r2SCAN+rVV10 run on monoclinic Pb2US4I (space group C2/m) finished: magnetic moment per atom = 0.00 μB per atom
r2SCAN+rVV10 run on C22H26Br2N2O2 (space group P-1) finished: conduction-band density-of-states effective mass = 5.8 m0, CB effective density of states at room temperature = 3.5e+20 per cm³, energy separation between the two lowest conduction bands = 0.12 eV, effective mass of a hole (m*h) = 15 m0, hole DOS effective mass = 10 m0, valence band effective density of states Nv at room temperature = 8.3e+20 per cm³
r²SCAN run on hexagonal Ba2Au3Sn6 (space group P-62m) finished: occupation n_5p per Sn atom = 2.8, centroid of the occupied Sn 5p PDOS (EF = 0) = -3.15 eV
r²SCAN run on tetragonal Ca2Rh4SnSb3 (space group P-4m2) finished: calculated energy gap = 0.00 eV
r²SCAN run on orthorhombic BaNi2Zn3 (space group Cmcm) finished: free-carrier plasma energy without interband screening = 3.01 eV, lowest unscreened intraband plasma energy over electric-field directions = 2.91 eV, lowest volume plasmon energy Ep = 11.02 eV, localized surface plasmon resonance quality factor −ε1/ε2 at 633 nm = 0.57, αs (opaque sample) = 38 %, visible light transmittance of a 10 nm film = 37 %
r²SCAN run on Ti3FeAs2 (space group P-4m2) finished: average QTAIM charge of Ti = 1.23 e, average QTAIM charge of Fe = -0.29 e, average QTAIM charge of As = -1.71 e
r2SCAN+rVV10 run on monoclinic Y6Bi5Te (space group C2/m) finished: average Bader volume per Y atom = 17.4 Å3, average Bader volume per Bi atom = 44.5 Å3, average Bader volume per Te atom = 42.5 Å3
r²SCAN run on hexagonal ScMnC2 (space group P6_3/mmc) finished: intensity reflection coefficient at 450 nm = 45 %, intensity reflection coefficient at 550 nm = 42 %, intensity reflection coefficient at 633 nm = 41 %, intensity reflection coefficient at 650 nm = 41 %